formula & space group & case & method & remark & maximum zone-center phonon frequency (no LO-TO splitting) [1/cm] \\
\hline
AlB2-type ZrB2 & - & uniaxial strain ε = +2.4% along [11-20] & DFT (r2SCAN) & without LO-TO splitting & 768 \\
Mg2HgSeTe2 & #119 & with the lattice vectors of Cd2HgSeTe2 & DFT (PBEsol) & without LO-TO splitting & 268 \\